Calculated properties

Compound  Space group  Case  Functional  Remark  Result
gaseous AlH3(AsH3)⁺  -  doublet, cation of: (arsine)trihydridoaluminium  ωB97X-D3(BJ)  -  shortest Al–H bond length (central atom to ligand) 1.550 angstrom; maximum centre-to-ligand Al–H distance 1.666 angstrom; aluminum–arsenic distance 2.496 angstrom; minimum As-Al-H angle 103 °; widest angle at aluminum between Al–As and Al–H bonds 118 °; narrowest H–Al–H angle 49 °
clean (100)-oriented TiN surface  -  reaction Si2Cl6 → SiCl3* + SiCl3*, 10 Pa gas pressure, 1.16 nm² cell  transition-state theory on rev-vdW-DF2//r2SCAN+rVV10  this method missed its lab check on sticking probabilities; the adsorbed molecule has a nearly broken bond; with estimated vibrations  Arrhenius activation energy referenced to the adsorbed state at 250 °C 0.60 eV; log10 of the forward rate constant from the adsorbed state (s⁻¹) at 250 °C 7.1; log₁₀ of the forward reaction rate per surface site (s⁻¹) at 250 °C, back reaction ignored 4.1
diamond cubic silicon  -  substitutional nitrogen impurity (N_Si), q = 0, 1 unpaired e⁻, off-site N  DFT (PBEsol)  from a small supercell, whose images affect the defect strongly; sensitive to a small gap between the defect's levels  on-site force constant of N along the softest direction 3.6 eV/Å²; intermediate principal value of the onsite force-constant tensor Φii of the nitrogen atom 17.7 eV/Å²; N self-force constant along the stiffest principal axis 17.7 eV/Å²
Ti3B4  Immm  -  RPBE + Boltzmann transport  the same calculation in r2SCAN missed its lab check  electrical resistivity due to phonon scattering at 373 K, current along a 12.4 μΩ cm; ρph along the b axis at 373 K 25.3 μΩ cm; ρph along the c axis at 373 K 27.9 μΩ cm; phonon-limited electrical resistivity at 373 K, averaged over directions 19.3 μΩ cm
N on O's site in amorphous In-Ga-Zn oxide (In:Ga:Zn = 1:2:1)  -  at an O site originally bonded to Ga at 1.95 Å, Ga at 1.98 Å, Zn at 2.03 Å, In at 2.16 Å  HSE06 hybrid DFT  a learned potential made the glass; not checked against measurements, and a related check on crystals missed; a single hole may be bound too weakly; one site in one model  effective correlation energy U -1.03 eV
the reaction SiBr(CH3)3* → Si(CH3)3* + Br* on W(110)  -  -  rev-vdW-DF2  this method missed its lab check  activation energy from the adsorbed reactant 0.30 eV; apparent activation barrier, referenced to the gas-phase reactant -0.47 eV
hexagonal close-packed ruthenium metal  -  -  r2SCAN + SOC  not checked against measurements  G/A (ballistic) across (0001) 1.66 ×10¹⁵ S/m²; G/A (ballistic) across (101̄0) 1.41 ×10¹⁵ S/m²; G/A (ballistic) across (112̄0) 1.46 ×10¹⁵ S/m²; G/A (ballistic) across (101̄1) 1.61 ×10¹⁵ S/m²; average Sharvin conductance per unit area over all plane orientations 1.61 ×10¹⁵ S/m²
α-cristobalite SiO2(101) with 4.9 single silanols per nm²  -  etch step (*O)SiF3 + CHF3(g) → *OCHF2 + SiF4(g) (CHF3 breaking the last Si-O back bond; once the site has reacted with 2 HF), 1.63 nm² cell  rev-vdW-DF2//r2SCAN+rVV10  r2SCAN+rVV10 missed its lab check on barriers  activation energy Ea with respect to the adsorbed reactant state 2.51 eV; E(TS) − E(separated reactants) 2.19 eV; reverse activation energy relative to the adsorbed products 2.63 eV; overall barrier height (greatest energy of any state above any preceding one, desorption steps included) 2.51 eV
cubic ZnTe (zinc telluride)  F4̄3m  coherent twin boundary on (111), rotation-type twin, free-carrier density 2×10²⁰ e⁻/cm³  HSE06 on r2SCAN geometries  not checked against measurements; the cell has little or no gap  planar fault energy 10.0 mJ/m²
oxygen vacancy in amorphous InGaZnO₄ (cooling rate 3 K/ps)  -  N = 168 atoms, sample 8, EF − E_CBM = 0, with respect to ½O₂  r2SCAN meta-GGA  a learned potential made the glass; not checked against measurements; corrected for the glass's own relaxation  defect formation energy at the lowest-energy site, q = +2 1.94 eV
amorphous HfO2 between TiN(001) electrodes with 5.2 more O per nm²  -  O atom (bonded to 2 Hf at 2.05 to 2.07 Å and 1 Ti at 2.13 Å; 2.4 Å from the defect's centre; 2.1 Å into the amorphous HfO2 from the electrode's outer plane) at interstitial O (1.5 Å into the amorphous HfO2 from the electrode's outer plane) in a stack  r2SCAN ΔSCF  atoms' shifts narrowly missed their lab check; one small model of the interface; the stack has a lower, rebuilt form; includes a wider rearrangement of the stack; atoms move off their sites  O 1s CLS vs. the same atom with the defect absent -0.53 eV
Ca/Si co-substituted wurtzite AlN with cation-site fractions of 16.7% Ca and 16.7% Si  -  (0001) growth plane, 0% biaxial strain, disorder represented by a single quasi-random Al₃₂Ca₈Si₈N₄₈ supercell  r2SCAN+rVV10  not checked against measurements  lattice constant a 3.181 angstrom; c-axis lattice parameter 5.078 angstrom
interstitial O in a stack of amorphous SiO2 between Pt(111) electrodes  -  2.0 Å from the electrode's outer plane at interface 1, 9.9×10¹³ per cm²  HSE06 hybrid DFT  one site in one model; run without spin  number of electrons donated to the metal gate by the defect, Bader partitioning -0.91; Bader partial charge of O -1.28 e
dissociative ionization of gaseous SnH(NH₂) to SnH⁺ + NH₂ + 2e⁻ by electron impact  -  -  r2SCAN-D4//ωB97X-D3(BJ)  not checked against measurements  thermodynamic threshold (T = 0 K) 10.55 eV
Ni(CH₂CHCH₂)₂(ads) → Ni(CH₂CHCH₂)(CH₂CHCH)(ads) + H(ads) on the Ni(111) surface  -  -  rev-vdW-DF2  it probably has a faster way to split  r(C···H) of the scissile bond in the transition structure 1.74 angstrom; TS imaginary mode frequency with a frozen slab (absolute value) 769 cm-1; q_Bader(ads) at the TS -0.53 e; ZPE correction to the forward barrier -0.16 eV
bilayer PtSe₂ (antiparallel, AbC AcB stacking)  -  strain: -2% biaxial, stacking order: bottom → top, anions: uppercase  DFT-LDA  not checked against measurements  energy of the valence band top measured from the vacuum level above -5.115 eV; vacuum-aligned CBM (top-side vacuum reference) -4.654 eV